{"compound": "(11-21)-oriented hexagonal CoGaZr surface", "space_group": "P-62m", "method": "DFT-r2SCAN", "ΔE_ads of undissociated NH3 at the r²SCAN level [eV]": -1.14}
{"compound": "(110)-oriented cubic Ge4Na15 surface", "space_group": "I-43d", "method": "DFT-r2SCAN", "ΔE_ads of undissociated NH3 at the r²SCAN level [eV]": -0.61}
{"compound": "(100)-oriented orthorhombic AuCd2Mg3 surface", "space_group": "Cmmm", "method": "DFT-r2SCAN", "ΔE_ads of undissociated NH3 at the r²SCAN level [eV]": -0.88}
{"compound": "(001)-oriented tetragonal NTa2Zr surface", "space_group": "P4/nmm", "method": "DFT-r2SCAN", "ΔE_ads of undissociated NH3 at the r²SCAN level [eV]": -0.79}
{"compound": "(103)-oriented orthorhombic Dy3S2Si surface", "space_group": "Immm", "method": "DFT-r2SCAN", "ΔE_ads of undissociated NH3 at the r²SCAN level [eV]": -0.96}
{"compound": "(10-10)-oriented hexagonal ordered HfAs0.5P0.5 surface", "space_group": "P63/mmc", "method": "DFT-r2SCAN", "ΔE_ads of undissociated NH3 at the r²SCAN level [eV]": -1.31}
{"compound": "(100)-oriented orthorhombic CaSn surface", "space_group": "Cmcm", "method": "DFT-r2SCAN", "ΔE_ads of undissociated NH3 at the r²SCAN level [eV]": -0.92}
{"compound": "MgAlSi", "space_group": "Pnma", "system": "(210) surface", "method": "DFT-r2SCAN", "ΔE_ads of undissociated NH3 at the r²SCAN level [eV]": -0.99}
{"compound": "(01-18)-oriented rhombohedral C4HfNb3 surface", "space_group": "R-3m", "method": "DFT-r2SCAN", "ΔE_ads of undissociated NH3 at the r²SCAN level [eV]": -0.95}
{"compound": "InGaBi2", "space_group": "I-42d", "system": "(102) surface", "method": "DFT-r2SCAN", "ΔE_ads of undissociated NH3 at the r²SCAN level [eV]": -0.87}
{"compound": "(132)-oriented orthorhombic Au3In5La2 surface", "space_group": "Cmc21", "method": "DFT-r2SCAN", "ΔE_ads of undissociated NH3 at the r²SCAN level [eV]": -1.04}
{"compound": "(110)-oriented tetragonal As4CdGeIn2 surface", "space_group": "I-42m", "method": "DFT-r2SCAN", "ΔE_ads of undissociated NH3 at the r²SCAN level [eV]": -1.02}